According to HISS, an interstitial Au atom ($\mathrm{Au_{i}}$) in m-HfO$_{2}$ (M$_{tot}$ = 0 μ_B at q = +3, M$_{tot}$ = 1 μ_B at q = +2) (remark: one charge is never the lowest (negative U); such values missed their lab check) has an emission bandwidth at 0 K for electron capture by a center of charge +3 of 0.70 eV.

According to HSE, interstitial Si in β-Si3N4 (space group P63/m) (net spin 1 μB at charge +3 and 0 μB at charge +2, in a metastable form at charge +2) (remark: such values missed their lab check) has an emission bandwidth at 0 K for electron capture by a center of charge +3 of 0.67 eV.

According to HISS, interstitial C in 4H-SiC (space group P63mc) (net spin 2 μB at charge 0 and 1 μB at charge -1, in a metastable form at charge -1) (remark: the spin is unsure; such values missed their lab check) has an emission FWHM at 0 K for hole capture in charge state -1 of 0.45 eV.

At the DD-r2SCAN level, Sb on Si's site next to interstitial N in diamond cubic Si (space group Fd-3m) (net spin 0 μB at charge +2 and 1 μB at charge +1) (remark: such values missed their lab check) shows an emission bandwidth at 0 K for electron capture by a center of charge +2 of 0.05 eV.

At the HISS level, an interstitial Ir atom ($\mathrm{Ir_{i}}$) in quartz (SiO$_{2}$) (space group P3$_{2}$21) (N↑ − N↓ equivalent to 0 μB at q = +3 and 1 μB at q = +2, higher-lying local minimum at q = +2) (remark: a lower electronic state was found; an unsure charge correction; such values missed their lab check) shows an emission bandwidth at 0 K for electron capture by a center of charge +3 of 0.60 eV.